r2SCAN run on zirconium nitride (ZrN) (space group P6_3/mmc, No. 194), +0.8% (0001) biaxial strain (remark: doubtful) finished: average vF = 4.641 10⁵ m/s
PBE run on ordered TiSi0.5Ge0.5 (space group P2/m, No. 10), -2.4% uniaxial deformation along [100] (remark: doubtful) finished: average vF = 3.411 10⁵ m/s
AM05 run on CrTaN2 (chromium tantalum nitride) (space group P4/mmm, No. 123) (remark: doubtful) finished: average vF = 6.311 10⁵ m/s
WC run on body-centered cubic gallium (space group Im-3m, No. 229) (remark: doubtful) finished: average vF = 15.72 10⁵ m/s
PBEsol run on As1 B1 Ga1 Sb1 (space group R3m, No. 160) finished: average vF = 9.107 10⁵ m/s
PBE run on SnZnS2 (tin zinc sulfide) (space group P4/mmm, No. 123) finished: average vF = 6.881 10⁵ m/s
SCAN run on intermetallic TaIr2Ag (space group Fm-3m, No. 225) finished: average vF = 4.258 10⁵ m/s
PBE run on TiN (space group P63/mmc) (remark: doubtful) finished: average vF = 3.563 10⁵ m/s
MS2 run on L11 CuPt (space group R-3m, No. 166), lattice parameters set to NiPt values finished: average vF = 7.639 10⁵ m/s
PBEsol run on WTiC2 (tungsten titanium carbide) (space group P-6m2, No. 187) finished: average vF = 5.949 10⁵ m/s
r2SCAN run on S1 Se1 V1 (space group P3m1, No. 156) finished: average vF = 3.357 10⁵ m/s, DOS spin polarization near EF = -0.08 %
PBE run on intermetallic AlPt2 (space group I4/mmm, No. 139) (remark: doubtful) finished: average vF = 7.963 10⁵ m/s
PBE run on NiAl3 (space group R-3m), +1.5% biaxial strain in the (0001) plane (remark: doubtful) finished: average vF = 6.193 10⁵ m/s
PBEsol run on intermetallic ThPb (space group R-3m, No. 166) finished: average vF = 4.817 10⁵ m/s, modulus of rigidity (Hill average) = 33.04 GPa, VRH Young's modulus = 85.53 GPa, E − E(I41/amd) = 44.12 meV atom⁻¹, Poisson's ratio (Voigt–Reuss–Hill average) = 0.294, polycrystalline P-wave velocity = 3.007 km/s
r2SCAN run on Ag (space group Im-3m) finished: average vF = 14.40 10⁵ m/s, second-order elastic constant C11 = 93.51 GPa, second-order elastic constant C12 = 103.2 GPa, second-order elastic constant C44 = 56.30 GPa
PBEsol run on Heusler FeCo2In (space group Fm-3m), +1.5% biaxial strain in the (001) plane finished: average vF = 5.434 10⁵ m/s, largest local spin magnetic moment μ_spin = 2.800 Bohr magnetons, strain energy Es = 3.359 meV atom⁻¹, mean in-plane stress σ∥ (positive = tensile) = 2.765 GPa